{"compound": "post-perovskite calcium ruthenium trioxide", "method": "TPSS", "remark": "doubtful: it includes the strain energy of another functional's geometry", "formation energy [eV atom⁻¹]": -1.8}
{"compound": "ordered Sn2.5Si1.5C", "space_group": "R3m, #160", "method": "HSE", "formation energy [eV atom⁻¹]": 0.6}
{"compound": "vanadium monohydride (VH)", "space_group": "Cccm, #66", "method": "r2SCAN+rVV10", "formation energy [eV atom⁻¹]": -0.3}
{"compound": "PtCuPS2", "space_group": "Cmc21, #36", "method": "r2SCAN+SOC", "formation energy [eV atom⁻¹]": -0.6}
{"compound": "ScNi4Sb", "space_group": "F-43m, #216", "method": "r²SCAN", "formation energy [eV atom⁻¹]": -0.3}
{"compound": "MgZrNi2", "space_group": "P4/mmm", "method": "DFT-LDA", "formation energy [eV atom⁻¹]": -0.3}
{"compound": "CuAg2SnTe4", "space_group": "I-42m, #121", "method": "SevenNet-l3i5 (machine-learned potential)", "formation energy [eV atom⁻¹]": -0.1}
{"compound": "NbMoSSe3", "space_group": "P3m1, #156", "method": "r2SCAN+D3(BJ)", "formation energy [eV atom⁻¹]": -0.9}
{"compound": "Mn2ZnGaGe2", "space_group": "Cmcm, #63", "method": "r²SCAN", "formation energy [eV atom⁻¹]": -0.1}
{"compound": "Sr2Mg2Ag2Si3Ge", "space_group": "C2, #5", "method": "PET-MAD-S 1.6 (machine-learned potential)", "formation energy [eV atom⁻¹]": -0.4}
{"compound": "LiNaAlGaS4", "space_group": "I-4, #82", "method": "WC", "formation energy [eV atom⁻¹]": -1.2}
{"compound": "Ga2Al2AsSb3", "space_group": "Cm", "method": "GGA-PBEsol", "formation energy [eV atom⁻¹]": -0.2}
{"compound": "ordered Si0.75Ge0.25", "space_group": "C2/m, #12", "method": "DFT-LDA", "formation energy [eV atom⁻¹]": 0.0}
{"compound": "LaAuO3", "space_group": "Ama2, #40", "method": "MACE-MPA-0 (machine-learned potential)", "formation energy [eV atom⁻¹]": -2.0}
{"compound": "Ta2Au2In", "space_group": "I4/mmm, #139", "method": "r²SCAN", "formation energy [eV atom⁻¹]": 0.0}
{"compound": "Mg5Au", "space_group": "P4/mmm", "method": "DFT-LDA", "formation energy [eV atom⁻¹]": -0.2}
{"compound": "Ba2MgP2", "space_group": "Cmc21", "method": "GGA-PBEsol", "formation energy [eV atom⁻¹]": -1.0}
{"compound": "Ru4NiPd3P4", "space_group": "P-43m", "method": "DFT-LDA", "remark": "doubtful: it includes the strain energy of another functional's geometry", "formation energy [eV atom⁻¹]": -0.5}
{"compound": "MoWO4Cl4", "space_group": "Pm, #6", "method": "SCAN+rVV10", "formation energy [eV atom⁻¹]": -1.7}
{"compound": "ordered Ba0.25Ca0.75O", "space_group": "Cmmm, #65", "method": "PBEsol+D3(BJ)", "formation energy [eV atom⁻¹]": -3.0}
{"compound": "Y2RhGe", "space_group": "Amm2, #38", "method": "r²SCAN", "formation energy [eV atom⁻¹]": -0.9}
{"compound": "Ga3BNAs3", "space_group": "Cm, #8", "method": "r²SCAN", "formation energy [eV atom⁻¹]": -0.1}
{"compound": "LaInF6", "space_group": "Fm-3m", "method": "HSE", "formation energy [eV atom⁻¹]": -3.5}
{"compound": "RbKSn2Sb2", "space_group": "P4mm", "method": "vdW-DF2", "formation energy [eV atom⁻¹]": -0.3}
{"compound": "Fe5Pt", "space_group": "Cmmm", "method": "rVV10", "remark": "doubtful: it includes the strain energy of another functional's geometry", "formation energy [eV atom⁻¹]": 0.0}
{"compound": "Ba2La2O2SeS2", "space_group": "C2/m, #12", "method": "GGA-PBEsol", "formation energy [eV atom⁻¹]": -2.5}
{"compound": "Cu3Zn", "space_group": "P4/mmm, #123", "method": "SOGGA11", "formation energy [eV atom⁻¹]": 0.0, "measured": "Cu3Zn (phase not stated): formation enthalpy -30.1 kJ/mol (298 K)"}
{"compound": "NiAu2", "space_group": "I4/mmm, #139", "method": "r²SCAN", "formation energy [eV atom⁻¹]": 0.1}
{"compound": "HfZrCN", "space_group": "Pmn21, #31", "method": "GGA-PBEsol", "formation energy [eV atom⁻¹]": -1.0}
{"compound": "ordered YP0.75Sb0.25", "space_group": "Cmmm, #65", "method": "GGA-PBEsol", "formation energy [eV atom⁻¹]": -1.5}
{"compound": "Cu2SnGeAs4", "space_group": "I-4, #82", "method": "rVV10", "remark": "doubtful: it includes the strain energy of another functional's geometry", "formation energy [eV atom⁻¹]": 0.0}
{"compound": "TiSnTaS6", "space_group": "P3m1, #156", "method": "BEEF-vdW", "remark": "doubtful: it relaxed to a cell whose proportions differ from the given one's by over 8%", "formation energy [eV atom⁻¹]": -0.9}